DFT results

ωB97M-V//r2SCAN+rVV10 gives the reaction Al* + 3 F* + 2 CO(g) → Al vacancy + AlF3(CO)2(g) at a top Al atom (originally bonded to 6 F) on α-AlF3(01-12) at its sixfold site (1.92 nm² cell) (remark: not checked against measurements) an overall reaction energy per removed atom of 4.55 eV. PBEsol on r2SCAN geometries predicts that Pt diffusion by exchange with a vacancy in hexagonal tungsten monocarbide (WC) in P$\bar{6}$m2, no. 187 (W-site substitutional–vacancy pair, vacancy also on the W site) (remark: not checked against measurements) has a binding energy of the solute–vacancy pair (positive values mean binding) of 0.92 eV. r2SCAN molecular dynamics predicts that the recoil ejection of Zn from the surface of hydroxylated wurtzite ZnO(0001), with 5.6 bridging OH per nm² (kick along the outward normal to the Zn atom, which has 4 Zn-O bonds to the surface and lies 2.37 Å below the highest atom, 1.08 nm² cell at 0 K, one trajectory after a recoil of 12.24 eV, the departing fragment being the kicked atoms with any ligands that hung on them, less any that have broken away) has an elevation gain of the departing fragment at 91.23 fs of 3.53 Å, an elevation gain of the departing fragment at 109.23 fs of 4.04 Å and an elevation gain of the departing fragment at 127.23 fs of 4.51 Å. LAK on r2SCAN geometries predicts that a Zn atom (bonded to 4 O; to 3 O without the defect; 2.50 Å from the defect) at interstitial H (charge -1; as a hydroxyl; nearest metals Zn at 2.5 Å, Zn at 2.5 Å, Zn at 2.6 Å, Zn at 2.6 Å and Zn at 2.9 Å) in a-GaZnO (Ga:Zn = 1:5) (remark: such values missed their lab check; a learned potential made the glass; it may ionize in a larger cell; metals trap two of the electrons, and in HSE06 such forms are almost never as stable as charge +1; includes a lasting rearrangement of the glass) has a ⁶⁷Zn quadrupole coupling constant (C_Q) of 19.8 MHz.